Si–Si bond rupture on H₂O attack in aqueous medium (silicon represented by the cluster Si(SiH$_3$)$_3$–SiH$_3$), pure water, 3 explicit water molecules added, direct reaction, no adduct formed
functional: LC-ωPBE-D3(BJ)/SMD//B3LYP-D4
remark: this method missed its lab check; in ωB97M-V/SMD it lies below a neighboring minimum, so is no barrier from that side
Gibbs energy of the second transition state relative to the separated reactants (2 H transfers, 25 °C): 148.7 kJ/mol

Ge–H bond-breaking reaction between the HF$_2$⁻ anion and the Ge model cluster Ge(GeH$_3$)F$_2$-H with water as solvent, 1 M etchant, 3 more waters treated explicitly, associative channel
functional: PBE0-D3(BJ)/SMD//B3LYP-D4
remark: this method missed its lab check; in ωB97M-V/SMD it lies below a neighboring minimum, so is no barrier from that side
Gibbs energy of the second transition state relative to the separated reactants (Ge-F forms and 2 H transfers, 25 °C): 61.5 kJ/mol

aqueous cleavage of the Si-Si bond of SiH3-SiH3 (a cluster model of silicon) by HO2⁻ (keeping its O-O bond), 1 M etchant, 3 more waters treated explicitly, associative channel
functional: ωB97M-V/SMD//B3LYP-D4
remark: this method missed its lab check; no saddle was found, so a constrained structure stands in for it
Gibbs energy of the second transition state relative to the separated reactants (Si-Si breaks, 25 °C): 50.3 kJ/mol

SiH(SiH$_3$)$_2$-H + NH$_3$ (Si-H cleavage in water, Si cluster model), with 3 extra water molecules treated explicitly, 1 mol L⁻¹ etchant, direct pathway involving no adduct
functional: PBE0-D3(BJ)/SMD//B3LYP-D4
remark: this method missed its lab check; in ωB97M-V/SMD it lies below a neighboring minimum, so is no barrier from that side
Gibbs energy of the second transition state relative to the separated reactants (H transfer, 25 °C): 139.7 kJ/mol

Ge–H oxidation in Ge(SiH$_3$)$_2$F–H (SiGe model cluster) by HO$_2$⁻(aq), extra explicit H2O: 3, etchant: 1 mol/L, reaction type: multistep oxidation
functional: ωB97M-V/SMD//B3LYP-D4
remark: this method missed its lab check; probably too high, as this functional overestimates saddles with a long O-O bond
Gibbs energy of the second transition state relative to the separated reactants (Ge-O forms, H-O forms, Ge-H breaks, O-O breaks and H transfer, 25 °C): 98.3 kJ/mol

Si–O bond cleavage in Si(NH$_2$)(OH)$_2$-OSiH$_3$ (silicon oxynitride cluster model) via acid hydrolysis with H$_3$O⁺ in water, 1 M etchant, 3 more waters treated explicitly, associative channel
functional: ωB97M-V/C-PCM//B3LYP-D4
remark: this method missed its lab check; in ωB97M-V/SMD it lies below a neighboring minimum, so is no barrier from that side
Gibbs energy of the second transition state relative to the separated reactants (H transfer, 25 °C): 1.8 kJ/mol

the aqueous cleavage of the Si-Si bond of SiH(OH)-Si on an edge of a ten-atom cage cut from silicon and capped with H, as on a (100) face (a cluster model of silicon) by HF2⁻, 3 further explicit waters, etchant at 1 mol/L, associative path
functional: PBE0-D3(BJ)/SMD//B3LYP-D4
remark: this method missed its lab check; the vibrations don't confirm a saddle
Gibbs energy of the second transition state relative to the separated reactants (Si-Si breaks, 25 °C): 61.3 kJ/mol

the aqueous cleavage of the Si-O bond of Si(OH)3-OH by HF2⁻ with NH4⁺, 3 further explicit waters, etchant at 1 mol/L, its parts already together, associative path
functional: DLPNO-CCSD(T)/CBS//B3LYP-D4 plus ωB97M-V/SMD solvation
remark: this method missed its lab check; in ωB97M-V/SMD it lies below a neighboring minimum, so is no barrier from that side
Gibbs energy of the second transition state relative to the separated reactants (H transfer, 25 °C): 42.8 kJ/mol